intermetallic ZrNi$_{12}$ (space group I4/mmm)
functional: DFT-r2SCAN
shortest Ni–Ni distance: 2.31 Å
Zr–Ni nearest-neighbor distance: 2.83 Å

erbium gold fluoride Er$_2$Au$_5$F$_{21}$ (space group P$\bar{1}$)
functional: DFT-r2SCAN
Au–F nearest-neighbor distance: 1.90 Å
Er–F nearest-neighbor distance: 2.12 Å

intermetallic SrPd$_2$Zn$_3$ (space group Cmcm)
functional: DFT-r2SCAN
Pd–Zn nearest-neighbor distance: 2.53 Å
shortest Zn–Zn distance: 2.53 Å
Sr–Zn nearest-neighbor distance: 3.24 Å

Co$_{21}$B$_6$Sb$_2$ (space group Fm$\bar{3}$m)
functional: DFT-r2SCAN
Co–B nearest-neighbor distance: 2.06 Å
shortest Co–Co distance: 2.39 Å
Co–Sb nearest-neighbor distance: 2.43 Å

intermetallic Sc$_4$RhPd$_2$In (space group R$\bar{3}$m)
functional: DFT-r2SCAN
Sc–Rh nearest-neighbor distance: 2.67 Å
Sc–Pd nearest-neighbor distance: 2.80 Å
Sc–In nearest-neighbor distance: 2.98 Å

Nb4InAlC2 (space group P-6m2)
functional: DFT-r2SCAN
Nb–C nearest-neighbor distance: 2.18 Å
Nb–Al nearest-neighbor distance: 2.88 Å
Nb–In nearest-neighbor distance: 3.04 Å

yttrium rhodium indium germanide Y$_4$Rh$_2$InGe$_4$ (space group C2/m)
functional: DFT-r2SCAN
Rh–Ge nearest-neighbor distance: 2.49 Å
In–Ge nearest-neighbor distance: 2.87 Å
Y–Ge nearest-neighbor distance: 2.93 Å

palladium telluride Pd$_3$Te$_2$ (space group Ibam)
functional: DFT-r2SCAN
Pd–Te nearest-neighbor distance: 2.65 Å

cesium sodium neptunium oxide Cs$_3$NaNp$_2$O$_9$ (space group P$\bar{3}$m1)
functional: DFT-r2SCAN
Np–O nearest-neighbor distance: 1.93 Å
Na–O nearest-neighbor distance: 2.59 Å
Cs–O nearest-neighbor distance: 3.08 Å

Cr5Se6 (space group P-31c)
functional: DFT-r2SCAN
Cr–Se nearest-neighbor distance: 2.58 Å

barium europium iodide Ba$_2$EuI$_6$ (space group P$\bar{6}$2m)
functional: r²SCAN+rVV10
Eu–I nearest-neighbor distance: 3.35 Å
Ba–I nearest-neighbor distance: 3.49 Å

silver manganese sulfide Ag$_3$MnS$_4$ (space group I$\bar{4}$2m)
functional: DFT-r2SCAN
Mn–S nearest-neighbor distance: 2.16 Å
Ag–S nearest-neighbor distance: 2.50 Å

silver sulfide bromide (Ag$_3$SBr) (space group Cmcm)
functional: DFT-r2SCAN
Ag–S nearest-neighbor distance: 2.48 Å
Ag–Br nearest-neighbor distance: 2.84 Å

intermetallic NiPd$_2$Pt (space group C2/m)
functional: DFT-r2SCAN
Ni–Pd nearest-neighbor distance: 2.63 Å
Pd–Pt nearest-neighbor distance: 2.70 Å

yttrium cobalt germanide YCo$_4$Ge$_6$ (space group I$\bar{4}$2m)
functional: DFT-r2SCAN
Co–Ge nearest-neighbor distance: 2.27 Å
Y–Co nearest-neighbor distance: 2.96 Å

intermetallic ZrFeRhGa (space group F$\bar{4}$3m)
functional: DFT-r2SCAN
Fe–Ga nearest-neighbor distance: 2.70 Å
Zr–Fe nearest-neighbor distance: 2.70 Å
Zr–Rh nearest-neighbor distance: 2.70 Å

Mg2MnPuO6 (space group R3)
functional: r²SCAN+U
Mn–O nearest-neighbor distance: 1.93 Å
Mg–O nearest-neighbor distance: 2.02 Å
Pu–O nearest-neighbor distance: 2.17 Å

intermetallic Y$_3$CoAu (space group C2/m)
functional: DFT-r2SCAN
shortest Co–Co distance: 2.27 Å
Y–Co nearest-neighbor distance: 2.72 Å
shortest Au–Au distance: 2.87 Å

intermetallic Mg$_7$Ga$_5$ (space group C2/m)
functional: DFT-r2SCAN
Mg–Ga nearest-neighbor distance: 2.73 Å
shortest Ga–Ga distance: 2.88 Å

intermetallic MgCuAl (space group Cmcm)
functional: DFT-r2SCAN
Cu–Al nearest-neighbor distance: 2.49 Å
Mg–Cu nearest-neighbor distance: 2.69 Å

AuVS2 (space group R-3m)
functional: DFT-r2SCAN
Au–S nearest-neighbor distance: 2.30 Å
V–S nearest-neighbor distance: 2.42 Å

lanthanum scandium telluride La$_6$ScTe$_8$ (space group R$\bar{3}$)
functional: r²SCAN+rVV10
Sc–Te nearest-neighbor distance: 2.99 Å
La–Te nearest-neighbor distance: 3.18 Å

strontium calcium tin nitride Sr$_5$Ca$_2$Sn$_3$N$_2$ (space group Cmmm)
functional: DFT-r2SCAN
Sr–N nearest-neighbor distance: 2.42 Å
Ca–N nearest-neighbor distance: 2.45 Å
shortest Sn–Sn distance: 3.14 Å
Sr–Sn nearest-neighbor distance: 3.48 Å

intermetallic HfAu$_4$Zn$_3$ (space group P4/mmm)
functional: DFT-r2SCAN
Au–Zn nearest-neighbor distance: 2.75 Å
Hf–Au nearest-neighbor distance: 2.83 Å